Computed values

compound; space group; system; functional; remark; result
interstitial O near the Si2N2O/Si(001) interface; -; 2.6 Å from interface 2 in a-Si2N2O, bonded to 3 Si for q = 0 and to 3 Si for q = -2; r²SCAN; "one site in one model; shallow levels aren't counted"; stable defect charge state q from VBM to CBM of Si 0.00 e
gaseous germanium tetrabromide (GeBr4); -; Ge atom (bonded to 4 Br), in the isolated-molecule limit; all-electron r2SCAN ΔSCF on r2SCAN+rVV10 geometries; -; XPS chemical shift of Ge 3d5/2 vs. Ge bonded to 4 H in GeH4(g) 1.95 eV
monoclinic ZrO2; P21/c; titanium replacing zirconium, spin magnetic moments of 2 and 1 μB in charge states +2 and +1, respectively; DD-r2SCAN; "the same atoms are lower as another defect; the host also self-traps holes; from an extrapolated curve; such barriers missed their lab check, and real ones can be far lower"; "classical hole trapping barrier from configuration-coordinate potential energy curves, defect charge +1 before capture 0.06 eV; Marcus barrier for hole capture in charge state +1 0.06 eV"
O interstitial near the amorphous HfO2/amorphous InGaZnO4 interface; -; located 0.7 Å inside the amorphous InGaZnO4 layer from interface 1, coordinated by 1 In + 1 O at charge +1 and by 1 Ga + 1 In + 1 Zn at charge -2; r²SCAN; "one site in one model; includes a wider rearrangement of the stack; the defect moves or rebonds away from this site; not converged with the cell's size; its depth differs with its charge; the same calculation in HSE06 missed its lab check"; U_eff (q = -1) -0.58 eV
the aqueous conversion of [Hf(C7H4O3)(OH)2(H2O)3] (distorted capped trigonal prismatic, singlet, ligand bound by 1 carboxyl O and 1 phenolic O) to [Hf(C7H4O3)(OH)2(H2O)2] (octahedral, singlet, ligand bound by 1 carboxyl O and 1 phenolic O); -; "balanced by liquid water; ligand, in any protonation state: salicylate"; PBE0-D3(BJ)/SMD//B3LYP-D4 with no outer waters; not checked against measurements; standard Gibbs free energy change at 25 °C -19.8 kJ mol⁻¹
Si0.5Ge0.5(100)-(2×1), with one H on each dimer atom; -; "band of the antisymmetric Hf-N stretch of N bonded to two C and Hf (mixed with the rock of CH3 bonded to N; symmetric N-C stretch of CH3 bonded to N; 2 modes per cell) at the reacting site after the step Si-H* + Hf(NMe2)4 → Si-Hf(NMe2)3* + HNMe2, 1.2 nm² cell"; r2SCAN+rVV10; "one random arrangement of the alloy; the product may have lower forms"; "intensity-weighted band centre (harmonic) 546 cm-1; harmonic frequency ω of the deuterated analog (D for H) 485 cm-1"
Si3H8* ⟶ SiH3SiH2* + SiH3* on Co/Si-terminated CoSi(100) with a Cp areal density of 1.9 per nm²; -; supercell area of 1.56 nm²; harmonic transition-state theory on optB88-vdW//rev-vdW-DF2; "the same calculation in rev-vdW-DF2 missed its lab check on clean surfaces' barriers; an adsorbate has partly split; an adsorbed state may be short-lived; it may split as it lands"; "log10 k_fwd (s⁻¹) at 200 °C 9.4; log10 k_fwd (s⁻¹) at 300 °C 10.0; log10 k_fwd (s⁻¹) at 400 °C 10.5"
alpha-GaN; -; calcium replacing gallium complexed with boron replacing gallium, charge 0, spin 1/2, about Cs symmetry, nucleus: B with 3 N at 1.45 to 1.54 Å, part of the defect, 2.9 Å from the atom with the most spin; HSE; in a test radical the isotropic part was over 25% off the all-electron value; "smallest-magnitude ¹¹B A-tensor principal component -0.66 MHz; boron-11 HFC principal value (second largest in magnitude) -0.79 MHz; ¹¹B principal hyperfine component Azz (largest in magnitude) 1.15 MHz; core-polarization contribution to the ¹¹B isotropic hyperfine coupling constant 0.66 MHz"
amorphous InGaZnO4 surface carrying 6.9 × 10¹⁴ OH/cm²; -; "band of the bend of OH bonded to Ga (the higher in wavenumber of 2 such; one mode per cell) at the reacting site before the step O-H* + MoO2Cl2 → O-MoO2Cl* + HCl, 1.2 nm² surface cell"; rev-vdW-DF2; "not checked against measurements; one small patch, and a learned potential made the glass"; IIR per cell (E ⊥ surface) 12 km/mol
gaseous RhCp(CO)(NCMe); -; name: (acetonitrile)(carbonyl)(cyclopentadienyl)rhodium; r2SCAN-D4//ωB97X-D3(BJ); "not checked against measurements; the ion may have a lower form"; adiabatic EA with rearrangement of the anion 0.86 eV
Ni_5 on hydroxylated monoclinic HfO2(-111), terminal OH density 2.3 nm⁻², bridging OH density 2.3 nm⁻²; -; prior to any reaction with the substrate; r2SCAN+rVV10; this method missed its lab check; heaped or upright form energy, taken relative to the flat-lying form -0.09 eV
an Al dangling bond (backed by three N) with added OH near the interface of Si3N4 on the polar faces of Al0.25Ga0.75N; -; 0.7 Å into the Al0.25Ga0.75N from interface 1, the metal face, (0001), of Al0.25Ga0.75N against Si3N4; HISS; "one site in one model; the site was built around H, so may be tight; a lower structure may be missing; its depth differs with its charge; not checked against measurements"; "E_bind (>0 = bound) relative to free OH•, charge 0 before and after 5.59 eV; energy released on binding a free OH radical, EF at the VBM of Al0.25Ga0.75N 1.89 eV; OH binding energy vs. the free radical, positive when bound, EF at Al0.25Ga0.75N mid-gap 4.20 eV; ΔEb (positive if bound) relative to a free OH radical for EF = E_CBM(Al0.25Ga0.75N) 5.59 eV"
bare MgO(100); -; one impact of a neutral 25 eV Ar atom, incident along the normal, aimed at a point 0.1 Å from the highest Mg atom, on a line that passes 0.10 Å from Mg at the top and 0.09 Å from O 2.1 Å below the top, slab at 0 K, depths below the host's highest atom, negative above it; r2SCAN molecular dynamics; "the total energy wasn't well conserved; one trajectory, not a mean"; "kinetic energy of the projectile at t = 1.2 fs 25.03 eV; kinetic energy of the projectile at t = 7.1 fs 25.07 eV; kinetic energy of the projectile at t = 13 fs 25.04 eV; kinetic energy of the projectile at t = 18.9 fs 24.13 eV; kinetic energy of the projectile at t = 25.3 fs 14.31 eV; kinetic energy of the projectile at t = 26.8 fs 9.70 eV"
surface reaction AlCl3(a) → AlCl2(a) + Cl(a) on the Al termination of θ-CuAl2(001) in the presence of preadsorbed I (6.8 atoms per nm²); -; supercell area of 1.46 nm²; harmonic transition-state theory on r2SCAN+rVV10//rev-vdW-DF2; "the same calculation in rev-vdW-DF2 missed its lab check on clean surfaces' barriers; the surface itself rearranges; the saddle has no imaginary mode on a rigid slab; the layer rearranges into a higher form than its reference, and a lower one may exist; may be too fast, as any rise to the separated fragments isn't counted"; "log10 k_fwd (s⁻¹) at 200 °C -0.9; log10 k_fwd (s⁻¹) at 300 °C 1.3; log10 k_fwd (s⁻¹) at 400 °C 2.8"
amorphous phase of In-Ga-Zn-O with 1:3:6 cation stoichiometry; -; "O atom (bonded to 2 Ga and 1 Zn; 2.79 Å from the defect) at an O vacancy holding one H (charge -1; as H on metal; the missing O was bonded to 1 Ga and 3 Zn; nearest metals Zn at 1.9 Å, Zn at 2.0 Å, Ga at 2.1 Å, Zn at 2.7 Å and Ga at 2.8 Å)"; r²SCAN; "such values missed their lab check; a learned potential made the glass; metals trap two of the electrons, and in HSE06 such forms are almost never as stable as charge +1"; "¹⁷O NMR quadrupolar coupling parameter C_Q 4.90 MHz; asymmetry parameter η of the electric field gradient tensor 0.49"
gaseous RhOBr; -; name: bromooxorhodium; binary-encounter-Bethe (BEB) theory on G0W0 levels//ωB97X-D3(BJ); not checked against measurements; "electron-impact ionisation rate coefficient for Maxwellian electrons at kT = 2 eV 3.6e-16 m³/s; electron-impact ionisation rate coefficient for Maxwellian electrons at kT = 3 eV 2.8e-15 m³/s; electron-impact ionisation rate coefficient for Maxwellian electrons at kT = 5 eV 1.7e-14 m³/s; electron-impact ionisation rate coefficient for Maxwellian electrons at kT = 10 eV 8.4e-14 m³/s"
partially F-terminated AlN(0001) (three F to every four top Al atoms); -; Si atom (bonded to 4 Cl, and to F of the surface) of intact adsorbed SiCl4, adsorbate coverage of 1.00 per nm²; r2SCAN+rVV10; "the slab has an unscreened polarization field; at best metastable, as a reacted form is lower; a bond of the surface opens"; "shortest Si–Cl bond length 1.98 angstrom; maximum bond distance r_max(Si–Cl) 2.34 angstrom; adsorbate–surface Si–F bond length 1.67 angstrom; height relative to the topmost heavy atom of the surface before adsorption 0.9 angstrom"
a single Sb adatom on Ir(111); -; -; GGA-PBEsol; the same calculation in r2SCAN+rVV10 missed its lab check on barriers; hopping barrier along the easiest diffusion direction 0.301 eV
α-cristobalite SiO2(101) with 4.9 single silanols per nm²; -; "reaction O-NbF4* + H2O → O-NbF3(OH)* + HF (co-reactant's ligand exchange; following O-H* + NbF5 → O-NbF4* + HF; the grafted Nb is bonded to one O and one OH of the surface), 1.63 nm² cell"; transition-state theory on HSE06-D3(BJ)//r2SCAN+rVV10; "r2SCAN+rVV10 missed its lab check on barriers; the products lie above the transition state"; lg(k/s⁻¹) for passage over the barrier from the adsorbed state at 400 °C 6.1
Mo3Si; Pm-3n; Al migration by the vacancy mechanism, on Mo's site, paired with a vacancy of Mo; RPBE on r2SCAN geometries; not checked against measurements; solute–vacancy binding enthalpy at 0 K (positive when the pair is bound) 0.32 eV
substitutional C at the Si site near the interface between SiO2 and the polar faces of 4H-SiC; -; interface 2 between 4H-SiC (C face, (000-1)) and amorphous SiO2, 1.3 Å into the SiO2, 4 O nearest neighbours; TASK; "one site in one model; involves a charge that breaks a bond of the interface's own; the same calculation in HSE06 missed its lab check"; U_eff (q = 0) 1.61 eV
subsurface N_i beneath Si/Ti-terminated Ti5Si3(0001); -; least strongly bound atom of the N adlayer (4.2 nm⁻², 2 per cell), lowest-energy site at a depth of up to 2.15 Å, other adatoms remaining on the surface; r2SCAN+rVV10 on rescaled rev-vdW-DF2 geometries; "the same calculation in rev-vdW-DF2 missed its lab check on pure metals; the slab may have a lower magnetic state; reference state: metastable, as a structure with one of the layer's atoms under the surface lies lower"; energy relative to adsorbed N -2.60 eV
added fluorine atom in amorphous TaC; -; average over structural realizations; r²SCAN; "not checked against measurements; the glass itself settled at a site, which makes this unsure; a most stable site has a host atom moved to another place, and a lower one may have been missed; a site's energy may be too low, if the glass itself settled; a learned potential made the glass"; ZPE correction to the solution energy at the lowest-energy site, relative to gaseous F2 0.02 eV
amorphous phase of In-Ga-Zn-O with 2:3:1 cation stoichiometry; -; "Ga atom (bonded to 4 O; to 5 O without the defect; 3.93 Å from the defect) at an O vacancy holding one H (charge -1; as H on metal; the missing O was bonded to 2 In, 1 Ga and 1 Zn; nearest metals In at 1.7 Å, Zn at 2.2 Å, Ga at 2.3 Å, In at 3.1 Å and Ga at 3.4 Å)"; HSE06 on r2SCAN geometries; "such values missed their lab check; a learned potential made the glass; it may ionize in a larger cell; metals trap two of the electrons, and in HSE06 such forms are almost never as stable as charge +1; the sign means little, as η is near 1"; nuclear quadrupole coupling constant C_Q of ⁷¹Ga 12.0 MHz